Calculated properties

According to r2SCAN+rVV10, the etch step (*Si)(*SiH)2Si• + CH3F(g) → (*Si)(*SiH)2SiF + CH3(g) (the dangling bond taking F from CH3F) on Si(110), with one H on each top Si atom (1.25 nm² cell) (remark: this method missed its lab check on barriers; semilocal DFT tends to lower or remove radicals' barriers) has an activation energy from the adsorbed state of 0.76 eV, an E(TS) − E(separated reactants) of 0.58 eV, a reverse activation barrier with respect to the adsorbed final state of 1.72 eV and a largest forward energy span between any two states of the reaction profile, including desorption of 0.76 eV.
According to r2SCAN+rVV10, the reaction Si-O-H* + SiCl4 → Si-O-SiCl3* + HCl (next cycle's ligand exchange; following O-H* + SiCl4 → O-SiCl3* + HCl and then O-SiCl3* + H2O → O-SiCl2(OH)* + HCl and then O-SiCl2(OH)* + H2O → O-SiCl(OH)2* + HCl and then O-SiCl(OH)2* + H2O → O-Si(OH)3* + HCl; the grafted Si is bonded to one O of the surface) on (101) surface of α-cristobalite SiO$_{2}$ with 4.9 Q³ silanols per nm² (1.63 nm² surface cell) (remark: this method missed its lab check on barriers; a higher saddle may lie on the way) has an activation energy from the adsorbed state of 0.85 eV, a ΔE‡ relative to separated reactants of 0.39 eV, a reverse activation barrier E$_{a}$,r with respect to the adsorbed products of 0.97 eV and a maximum rise in energy from any state to a later one on the full reaction and desorption profile of 0.85 eV.